Ga2Cu3NiHf2 (11-20) (P3m1), 6.2 Å thick layer / HSEsol / vacuum work function 4.82 eV
Ca2ScO3 (Immm) / MACE-MPA-0 (machine-learned potential) / V/N 13.5 Å³ per atom
Si8C7Ge (F-43m), B substituting for C (site 2 of 2), 1 in 28 / DFT (r2SCAN) / unit-cell parameter a 9.046 Å / mean distance between the dopant and its 4 nearest neighbours 1.971 Å / ΔV/V (per-atom volumes) 0.572 %
Pd2LaGeSb (Cmme), substitutional Pb impurity at the Ge site, 1 in every 6 substituted / TM (remark: doubtful: it includes the strain energy of another functional's geometry) / substitution energy E_sub 1.13 eV
ZnMn2C (P63/mmc), neutral vacancy on the Mn sublattice, 32 atoms per supercell, pure elements as reference / r2SCAN+rVV10 / defect formation enthalpy ΔH_f 2.62 eV
PdSrPO5 (C2/c), neutral vacancy on the O sublattice (site 3 of 3), supercell size: 32 atoms / rMS-RPBEl / electronic DOS in a window of about ±0.4 eV centered on the Fermi energy 0.294 states/eV per atom
CoKRb2H6 (Fm-3m) / DFT (LDA) / calculated smallest direct gap 1.532 eV
Ni2CoV3 (110) (P4/mmm), 8.9 Å thick layer / hybrid DFT (HSE06) / electronic DOS in a window of about ±0.2 eV centered on the Fermi energy 0.721 states/eV per atom
Pt2NiCuAl6 (P3m1), (11-20) surface, 8.3 Å film / HISS / electronic DOS in a window of about ±0.2 eV centered on the Fermi energy 0.278 states/eV per atom
CdO (cadmium oxide) (P63/mmc), (0001)-oriented surface, 9.5 Å thick layer / hybrid DFT (HSE06) / ionization energy 5.95 eV
Al4Pt3MnY2 (P-4m2), neutral Mn antisite on the Pt site (4-fold site), 30 atoms per supercell, pure elements as reference / hybrid DFT (HSE06) (remark: doubtful: it includes the strain energy of another functional's geometry) / defect formation enthalpy ΔH_f 2.68 eV
Au3Ag2Bi3 (P63/mcm), neutral Ag-on-Au antisite, 32-atom cell, from the pure elements / MACE-MPA-0 (machine-learned potential) / defect formation enthalpy ΔH_f 0.19 eV
HgZn2Te3 (I-4m2), (100) surface, 8.8 Å film / MS1 / EA 3.78 eV
SrAuBi2 (P4/nmm), (100) surface, 9.5 Å film / DFT (r2SCAN) / surface energy 0.41 J m⁻²
AlCuV, slab model of the (001) surface, approx. thickness 8 Å, Au instead of the outermost Cu / HISS / vacuum work function 5.04 eV
TiNi (001) (P21/m), 18.6 Å thick layer / DFT (r2SCAN) / ⟨d_NN⟩ 2.511 Å / film thickness (nucleus to nucleus) 16.54 Å / minimum interatomic distance 2.502 Å
ordered Sn0.0625Ge0.9375 (Amm2) / DFT (r2SCAN) / unit-cell parameter a 4.058 Å / length of lattice vector b 8.118 Å / unit-cell parameter c 22.87 Å
Y2ScN3 (Immm), Se substituting for N (site 2 of 2), 6.67% Se / hybrid DFT (HSE06) / calculated largest energy gap near the Fermi level 1.074 eV / calculated E_LUMO − E_HOMO 0.000 eV
V11Ir (C2/m), neutral V vacancy (site 4 of 5), 24-atom cell, V-rich / r2SCAN+SOC (remark: doubtful: it includes the strain energy of another functional's geometry) / defect formation enthalpy ΔH_f 3.40 eV
Cu3LaO4 (Pm-3n), substitutional Zn impurity at the Cu site, 1 in every 12 substituted / r2SCAN+rVV10 / electronic DOS in a window of about ±0.4 eV centered on the Fermi energy 0.375 states/eV per atom
Hf8Al (I4/mmm), (110) surface, 13.2 Å film / DFT (PBEsol) / calculated VBM–CBM gap 0.00 eV
CuCo2VZr2 (C2/m) / optB88-vdW / V/N 14.6 Å³ per atom
Al4Ni2PtRu (P4mm), neutral vacancy on the Ru sublattice, 32 atoms per supercell, pure elements as reference / DFT (r2SCAN) / defect formation enthalpy ΔH_f 2.04 eV
ordered La3In0.75Al0.25 (P4/mmm), neutral vacancy on the La sublattice (site 5 of 5), supercell size: 32 atoms / DFT (r2SCAN) / avg. 1NN radial relaxation around the defect (+ outward, − inward) -0.052 Å / maximum host-atom displacement 0.316 Å
AuPd (100) (Pmma), 11.7 Å thick layer / DFT (r2SCAN) / electronic DOS in a window of about ±0.2 eV centered on the Fermi energy 0.705 states/eV per atom
Zr2Hf2CN3 (R-3m), neutral N antisite on the C site, supercell size: 32 atoms / DFT (LDA) / electronic DOS in a window of about ±0.4 eV centered on the Fermi energy 0.292 states/eV per atom
Co3Fe2Ni2 (Cm) / DFT (PBEsol) / electronic DOS in a window of about ±0.4 eV centered on the Fermi energy 1.295 states/eV per atom / spin polarization ratio near the Fermi energy -32.31 % / largest local magnetic moment (spin contribution) 2.352 μ_B
Ge5Si2C (Pm) / N12 / electronic DOS in a window of about ±0.4 eV centered on the Fermi energy 0.103 states/eV per atom
OsOF3 (Cmcm), sheet, 2 layers / optPBE-vdW (remark: doubtful) / electronic DOS in a window of about ±0.2 eV centered on the Fermi energy 0.153 states/eV per atom
Mn5VNb4 (110) (P4/mmm), 8.5 Å thick layer / vdW-DF2 (remark: doubtful) / vacuum work function 4.81 eV
ZnCaBaP2 (100) (Cmc21), 4.2 Å thick layer / optPBE-vdW / ionization energy 2.80 eV
Ga4AlN3As2 (P1) / DFT (PBEsol) / E_f -0.42 eV per atom